First-principles data

Formula  Space group  Case  Functional  Calculated band gap [eV]  lab value
NaBaTiBiO6  F-43m  on the lattice of NaBaZrBiO6  DFT (r2SCAN)  0.39  -
alpha-BeCl2  Ibam  -  hybrid DFT (HSE06)  7.90  -
rutile SnO2  P42/mnm  +2% biaxial strain in the (001) plane  PBE+D3(BJ)  0.78  unstrained SnO2 (P42/mnm): band gap 3.6 eV (bulk)
HfS₈Ti₂Zr  P3m1  (0001) biaxial strain, ε = +3%  DFT (r2SCAN)  0.33  -
AlB3N3P  Pmm2  -  PBE+D3(BJ)  1.30  -
aluminum niobate  Pnc2  (100) biaxial strain, ε = -2.25%  HSE03  4.32  -
ordered W₀.₂₅Mo₀.₇₅Te₂  Pmm2  (010) biaxial strain, ε = -0.8%  HSE06@PBE  1.12  -
SnSi3C4  P-43m  -1% biaxial strain in the (111) plane  PBE0@PBE  3.12  -